compound; space group; system; functional; E_vac − E_VBM [eV]
Bi2Sb2S3Te3; P2/m; sheet, 3 layers; r²SCAN+D3(BJ); 5.15